Calculated properties

clean Ru(0001), bis(ethylcyclopentadienyl)ruthenium adsorbed on a full inhibitor layer of acetylacetone (enol) (bound by Hacac → C5H7O2* + ½ H2; 2.5 per nm²), less one molecule per cell,, 1.57 nm² cell, gas at 10 Pa by transition-state theory on optB88-vdW//r²SCAN+rVV10 (remark: not checked against measurements; with estimated vibrations) → log10 θeq of the intact molecule at 250 °C, neglecting reactions -3.6
dried amorphous SiO2 with 1.4 × 10¹⁴ free OH/cm² and strained, exposed surface Si, aniline adsorbed, 1.45 nm² cell, gas at 10 Pa by transition-state theory on r²SCAN+rVV10 (remark: not checked against measurements; one patch of a glass that a learned potential made; the slab has a lower form) → log10 θeq of the intact molecule at 250 °C, neglecting reactions 0.0
clean W(110), bis(tert-butylimido)bis(dimethylamido)molybdenum adsorbed on a full inhibitor layer of pyridine (bound by pyridine → C5H4N* + ½ H2; 4.7 per nm²), less one molecule per cell,, 1.48 nm² cell, gas at 10 Pa by transition-state theory on r²SCAN+rVV10 (remark: not checked against measurements; with estimated vibrations) → log10 θeq of the intact molecule at 250 °C, neglecting reactions -4.9
unpassivated a-HfO2 slab without adsorbates, aniline adsorbed, 1.19 nm² cell, gas at 10 Pa by transition-state theory on r²SCAN+rVV10 (remark: one patch of a glass that a learned potential made) → log10 θeq of the intact molecule at 250 °C, neglecting reactions 0.0
amorphous Si3N4 with 4.3×10¹⁴ cm⁻² NH2 and 4.3×10¹⁴ cm⁻² NH, H2O adsorbed on a full inhibitor layer of methanesulfonic acid (bound by MeSO3H + NH2* → CH3SO3* + NH3; 3.4 per nm²), 1.16 nm² cell, gas at 10 Pa by transition-state theory on rev-vdW-DF2//r²SCAN+rVV10 (remark: r2SCAN+rVV10 missed its lab check on layers' densities and losses; one patch of a glass that a learned potential made; the slab has a lower form) → log10 θeq of the intact molecule at 250 °C, neglecting reactions -6.6
bare C54-TiSi2(001), MoCl5 adsorbed on a full inhibitor layer of acetylacetone (enol) (bound by Hacac → C5H7O2* + H*; 2.6 per nm²), 1.57 nm² cell, gas at 10 Pa by transition-state theory on r²SCAN+rVV10 (remark: not checked against measurements; each molecule is taken to wait as the bound ion; the adsorbed precursor is ionized, so this holds only at about one per cell; the slab has a lower form; with estimated vibrations) → log10 θeq of the intact molecule at 400 °C, neglecting reactions 0.0
H/O/TiN(111) with a full O layer on the next-layer N sites and an H:O ratio of 1:3, H sitting on O, bis(cyclopentadienyl)cobalt adsorbed, 0.93 nm² cell, gas at 10 Pa by transition-state theory on rev-vdW-DF2//r²SCAN+rVV10 (remark: not checked against measurements) → log10 θeq of the intact molecule at 250 °C, neglecting reactions -6.0
clean Mo(110), butylamine adsorbed, 1.12 nm² cell, gas at 10 Pa by transition-state theory on rev-vdW-DF2//r²SCAN+rVV10 (remark: this method missed its lab check on desorption) → log10 θeq of the intact molecule at 250 °C, neglecting reactions -0.2
bare Cu(111), tetrakis(ethylmethylamido)hafnium adsorbed on a full inhibitor layer of acetic acid (bound by AcOH → C2H3O2* + ½ H2; 6.7 per nm²), less one molecule per cell,, 1.48 nm² cell, gas at 10 Pa by transition-state theory on r²SCAN+rVV10 (remark: not checked against measurements; with estimated vibrations) → log10 θeq of the intact molecule at 250 °C, neglecting reactions -9.9
amorphous Al2O3 with 7.2 OH per nm², MoCl5 adsorbed on a full inhibitor layer of hexafluoroacetylacetone (enol) (bound by Hhfac + OH* → C5HO2F6* + H2O; 2.7 per nm²), less one molecule per cell,, 1.11 nm² cell, gas at 10 Pa by transition-state theory on HSE06-D3(BJ)//r²SCAN+rVV10 (remark: not checked against measurements; one patch of a glass that a learned potential made; the slab has a lower form; with estimated vibrations) → log10 θeq of the intact molecule at 400 °C, neglecting reactions -7.8
Cu2O(100) with 5.6 bridging OH per nm² (a model of copper's native oxide), H2 adsorbed on a full inhibitor layer of acetic acid (bound by AcOH + OH* → C2H3O2* + H2O; 5.6 per nm²), 1.43 nm² cell, gas at 10 Pa by transition-state theory on rev-vdW-DF2//r²SCAN+rVV10 (remark: r2SCAN+rVV10 missed its lab check on layers' densities and losses; the reference surface relaxed to a lower form) → log10 θeq of the intact molecule at 250 °C, neglecting reactions -8.3
a-TiO2 slab with 4.1 surface OH per nm², MoCl5 adsorbed on a full inhibitor layer of bis(dimethylamino)dimethylsilane (bound by SiMe2(NMe2)2 + H* → SiC4H12N* + C2H7N; 2.0 per nm²), less one molecule per cell,, 1.46 nm² cell, gas at 10 Pa by transition-state theory on HSE06-D3(BJ)//r²SCAN+rVV10 (remark: not checked against measurements; one patch of a glass that a learned potential made; with estimated vibrations) → log10 θeq of the intact molecule at 400 °C, neglecting reactions -1.4